Simulation summary

Task: estimate the BEEF-vdW on rev-vdW-DF2 geometries result for an ordered monolayer of the thiol C10H5F17S (R-SH → RS* + H*, R = 1H,1H,2H,2H-perfluorodecyl, H* on a surface anion) on bare (001)-oriented monoclinic HfO2 surface (2.53 molecules per nm², 2 per cell) (remark: this kind of calculation missed its lab check; such changes were mostly too negative).
Answer: change in work function on coating (the step in the vacuum level, with no band bending) 0.09 eV

Task: estimate the RPBE result for diffusion of the Ir vacancy in bulk CsCl-type IrAl (remark: not checked against measurements).
Answer: migration barrier 4.24 eV

Task: estimate the optB88-vdW//rev-vdW-DF2 result for the reaction Al(CH3CH(CH2)CH3)2(CH3)* → Al(CH3CH(CH2)CH3)2* + CH3* on Al-terminated γ-TiAl(110) (remark: this method puts whole depositions too far uphill).
Answer: reaction energy (each species adsorbed separately) -0.14 eV

Q: What does scalar-relativistic LDA give for a pair of neutral S and Ga atoms in vacuum (lowest electronic state found, head-on collision, by centre-of-mass energy) (remark: not checked against measurements)?
A: The distance of closest approach (at 1 eV) is 1.545 Å, the distance of closest approach (at 3 eV) is 1.492 Å, the distance of closest approach (at 10 eV) is 1.366 Å, the distance of closest approach (at 30 eV) is 1.178 Å, the distance of closest approach (at 100 eV) is 0.916 Å and the distance of closest approach (at 300 eV) is 0.699 Å.

Q: What does binary-encounter-Bethe (BEB) theory on Hartree-Fock orbitals with an ωB97M-V threshold give for gaseous CuCp(NMe3) (name: (cyclopentadienyl)(trimethylamine)copper) (remark: not checked against measurements; its ionization threshold is unsure; Hartree-Fock's electronic state may differ from DFT's)?
A: The peak total electron-impact ionization cross section is 24.3 Å² and the electron energy at the peak of the ionization cross section is 82 eV.

Task: estimate the r2SCAN meta-GGA result for an In atom (neighbours O at 2.06, 2.10, 2.11, 2.12 and 2.24 Å; nearest metal In at 3.19 Å; 2.28 Å from the defect) at an O vacancy (charge +1; the missing O was bonded to 4 In; nearest metals In at 2.2 Å, In at 2.2 Å, In at 2.3 Å, In at 2.3 Å and Ga at 3.8 Å) in amorphous phase of In-Ga-Zn-O with 3:1:1 cation stoichiometry (remark: not checked against measurements; a learned potential made the glass; it may ionize in a larger cell; this method's Ga and In couplings were 30 to 70% too small in two measured radicals; the isotropic part lacks core polarization; this form is never the stable one in HSE06).
Answer: isotropic ¹¹⁵In hyperfine coupling 79.3 MHz, principal ¹¹⁵In hyperfine value (smallest in size) 75.6 MHz, principal ¹¹⁵In hyperfine value (middle in size) 76.8 MHz and principal ¹¹⁵In hyperfine value (largest in size) 85.3 MHz

Q: What does HSE06 on r2SCAN+rVV10 geometries give for polar orthorhombic (Pca21) ZrO2 with Gd on 6.25% of the cation sites and compensating vacancies on 1.56% of the O sites (clamped to the polar phase's (001) plane at -1% biaxial strain, in its own lowest orientation, one quasi-random Zr30Gd2O63 cell) (remark: not checked against measurements; 4f levels left out)?
A: The highest filled level relative to the polar Pca21 film's (aligned at the anions) is 0.00 eV and the lowest empty level relative to the polar Pca21 film's (aligned at the anions) is 0.00 eV.

Task: estimate the r2SCAN+rVV10 result for Sn-substituted anatase TiO2 (6 Sn on Ti sites per 8 formula units) (one quasi-random cell, stress-free, space group C2/m) (remark: not checked against measurements).
Answer: share of O in the valence band edge 0.96, share of O in the conduction band edge 0.48, share of Sn in the conduction band edge 0.45 and share of Ti in the conduction band edge 0.07

Q: What does PBE0-D3(BJ)/SMD//B3LYP-D4 give for water attack in the aqueous phase that breaks the Si–Si bond of SiH2-Si on a (100)-type edge of a ten-atom silicon cage passivated with hydrogen (3 further explicit waters, in pure water, direct path with no adduct) (remark: this method missed its lab check)?
A: The Gibbs energy of the reactant complex relative to the separated reactants (25 °C) is 18.7 kJ/mol, the Gibbs energy of the intermediate relative to the separated reactants (with the bond broken and a new group on the center, 25 °C) is 101.2 kJ/mol, the Gibbs energy of the second transition state relative to the separated reactants (2 H transfers, 25 °C) is 97.8 kJ/mol and the Gibbs energy of the product complex relative to the separated reactants (25 °C) is -9.5 kJ/mol.

Q: What does r2SCAN with semicore states give for a Ga atom (bonded to 4 O at 1.83 to 1.93 Å) in amorphous InGaZnO4 with a low mass density of 4.75 g cm⁻³ (defect-free, quenched sample 2) (remark: such values missed their lab check; a learned potential made the glass)?
A: The quadrupole coupling C_Q of ⁷¹Ga is 26.1 MHz.

Q: What does HSE06-D3(BJ)//r2SCAN+rVV10 give for a full inhibitor layer of butylphosphonic acid (bound by BuPO3H2 + OH* → PC4H10O3* + H2O) on a-SiO2 slab with 4.1 surface OH per nm² (1.45 nm² cell, 3.4 molecules per nm²) (remark: r2SCAN+rVV10 missed its lab check on layers' densities and losses; one patch of a glass that a learned potential made; the reference surface relaxed to a lower form; the slab has a lower form)?
A: The mean reaction energy per molecule is -0.82 eV and the reaction energy of putting back the most weakly held molecule is -0.77 eV.

Task: estimate the HSE06 ΔSCF on r2SCAN+rVV10 geometries result for a surface F atom (bonded to Al; level with the surface's top heavy atom; one of 3 alike) of AlN(0001) with a 3:4 ratio of adsorbed F to top-layer Al (remark: its lab check passed, but had no case like this; the slab has an unscreened polarization field).
Answer: core-level F 1s binding energy (from the vacuum level, calibrated to one measured line) 690.74 eV

Task: estimate the r2SCAN+rVV10 result for In-substituted m-phase Hf0.5Zr0.5O2 (P21/c) with an In cation fraction of 12.5% and a compensating O-vacancy fraction of 3.12% (stress-free, one quasi-random Hf14Zr14In4O62 cell).
Answer: effective coordination number of O 3.4 and mean bond length of O 2.133 Å

Q: What does RPBE on rescaled r2SCAN geometries give for cleavage through a sheet of Ag on Al sites in the (111) plane of Al (space group Fm-3m) (3.63 Ag per nm² or 1 per 4 primitive cells of the plane, neutral cell, cut between atomic planes 2.30 Å apart) (remark: the same calculation in r2SCAN missed its lab check)?
A: The change in the relaxed work of separation per Ag atom (its segregation energy from the crystal to the new surface, negative if it embrittles) is -0.32 eV and the relative change in the relaxed work of separation (from the pure crystal's) is -12.0 %.

Task: estimate the ωB97M-V/SMD//B3LYP-D4 result for the second transition state in the aqueous oxidation of the Si-Si bond of SiF3-SiH3 (a cluster model of silicon) by peracetic acid (3 further explicit waters, etchant at 1 mol/L, multistep oxidation; at this point: Si-O forms, Si-Si breaks, O-O breaks and H transfer).
Answer: Si-Si Wiberg bond order (bond to the leaving group) 0.68, intrinsic atomic orbital charge on the central Si 1.73 e and intrinsic atomic orbital charge on the leaving Si 0.35 e

Task: estimate the transition-state theory on ωB97M-V//PBE0-D3(BJ) result for the gas-phase reaction Ga(NEtMe) → GaH + MeN=CHMe (remark: not checked against measurements; the saddle lies below the separated products).
Answer: log10 of the high-pressure rate constant in s⁻¹ (200 °C) -1.7, log10 of the high-pressure rate constant in s⁻¹ (300 °C) 1.0 and log10 of the high-pressure rate constant in s⁻¹ (400 °C) 3.0